DFT results

formula & symmetry & theory & result & experiment \\
\hline
CaBe2AsP & P-3m1 & r2SCAN meta-GGA & density ρ 3.24 g/cm³; formation energy with respect to competing phases 6 meV/atom; atomization energy per atom 3.99 eV atom⁻¹ & - \\
ScTa2C3 & I4/mmm & r2SCAN meta-GGA & density ρ 10.77 g/cm³; formation energy with respect to competing phases 43 meV/atom; atomization energy per atom 7.92 eV atom⁻¹; Fermi-level density of states 0.20 per eV per atom & - \\
Ta4Os4Rh & I4/mmm & GGA-PBE & density ρ 18.32 g/cm³; formation energy with respect to competing phases 175 meV/atom; atomization energy per atom 8.13 eV atom⁻¹; Fermi-level density of states 0.64 per eV per atom & - \\
ThCrH8 & Amm2 & r2SCAN meta-GGA & density ρ 6.50 g/cm³; atomization energy per atom 3.03 eV atom⁻¹; Fermi-level density of states 0.047 per eV per atom & - \\
FePdSn2O6 & Cmmm & r2SCAN+U & density ρ 6.79 g/cm³; formation energy with respect to competing phases 125 meV/atom & - \\
CsBe3SeI5 & P21 & r2SCAN+rVV10 & density ρ 4.50 g/cm³; formation energy with respect to competing phases 41 meV/atom; atomization energy per atom 3.16 eV atom⁻¹ & - \\
Ba2MnRuO6 & I4/mmm & r2SCAN+U & density ρ 6.74 g/cm³; formation energy with respect to competing phases 7 meV/atom; Fermi-level density of states 0.05 per eV per atom & - \\
AgCdF4 & P21/c & r2SCAN meta-GGA & density ρ 5.45 g/cm³; formation energy with respect to competing phases 48 meV/atom; atomization energy per atom 3.11 eV atom⁻¹ & - \\
Bi2Ge7Te10 & R3m & r2SCAN+rVV10 & density ρ 6.65 g/cm³; formation energy with respect to competing phases 42 meV/atom; atomization energy per atom 3.17 eV atom⁻¹ & - \\
HfCoSn & P-62m & r2SCAN meta-GGA & density ρ 11.44 g/cm³; formation energy with respect to competing phases 13 meV/atom; atomization energy per atom 5.16 eV atom⁻¹; Fermi-level density of states 0.21 per eV per atom & - \\
Na9Sm6NbO16 & P-42m & HSE06 hybrid DFT & density ρ 5.40 g/cm³; formation energy with respect to competing phases 7 meV/atom & - \\
SrSb2O6 & P63/mcm & r2SCAN meta-GGA & density ρ 5.40 g/cm³; formation energy with respect to competing phases -100 meV/atom; atomization energy per atom 4.74 eV atom⁻¹ & - \\
CaZnSbF & P4/nmm & GGA-PBE & density ρ 4.99 g/cm³; formation energy with respect to competing phases 47 meV/atom; atomization energy per atom 3.42 eV atom⁻¹ & - \\
HgF & I4/mmm & r2SCAN meta-GGA & density ρ 9.87 g/cm³; atomization energy per atom 2.03 eV atom⁻¹ & density 8.73 g/cm³ \\
Mg2TiF6 & P42/mnm & r2SCAN meta-GGA & density ρ 3.34 g/cm³; formation energy with respect to competing phases 53 meV/atom; atomization energy per atom 5.08 eV atom⁻¹ & - \\
ThMn & Pm-3m & r2SCAN meta-GGA & density ρ 9.58 g/cm³; formation energy with respect to competing phases 149 meV/atom; atomization energy per atom 4.45 eV atom⁻¹; Fermi-level density of states 1.09 per eV per atom & - \\
LuOCl & P4/nmm & r2SCAN meta-GGA & density ρ 7.23 g/cm³; formation energy with respect to competing phases 69 meV/atom; atomization energy per atom 6.14 eV atom⁻¹ & - \\
BaGe5 & Imma & r2SCAN meta-GGA & density ρ 5.82 g/cm³; formation energy with respect to competing phases 123 meV/atom; atomization energy per atom 3.76 eV atom⁻¹; Fermi-level density of states 0.21 per eV per atom & - \\
TcP2O7 & P21 & r2SCAN meta-GGA & density ρ 3.42 g/cm³; atomization energy per atom 5.43 eV atom⁻¹ & - \\
GdAlGeH & P3m1 & r2SCAN meta-GGA & density ρ 6.45 g/cm³; formation energy with respect to competing phases 106 meV/atom; atomization energy per atom 3.95 eV atom⁻¹; Fermi-level density of states 0.44 per eV per atom & - \\
CaRuGe & Pnma & r2SCAN meta-GGA & density ρ 6.30 g/cm³; atomization energy per atom 4.57 eV atom⁻¹; Fermi-level density of states 0.524 per eV per atom & - \\
Mn2OF2 & Cc & r2SCAN+U & density ρ 4.31 g/cm³ & - \\
Li2ZrP2 & P-3m1 & r2SCAN meta-GGA & density ρ 3.25 g/cm³; formation energy with respect to competing phases -23 meV/atom; atomization energy per atom 4.21 eV atom⁻¹; Fermi-level density of states 0.03 per eV per atom & - \\
Ti3B4C & R-3m & GGA-PBE & density ρ 4.60 g/cm³; formation energy with respect to competing phases 4 meV/atom; atomization energy per atom 7.09 eV atom⁻¹; Fermi-level density of states 0.11 per eV per atom & - \\